First-principles data

Task: estimate the DFT (PBEsol) result for AlGaN₂ (space group R3̄m, no. 166) (+1% equibiaxial strain in (0001)) (remark: without LO-TO splitting).
Answer: highest zone-center phonon 669 cm-1

Task: estimate the DFT (PBE) result for GaInN₃Sc (space group P3̄m1, no. 164) (in the unit cell of ScInAlN₃) (remark: without LO-TO splitting).
Answer: highest zone-center phonon 654 cm-1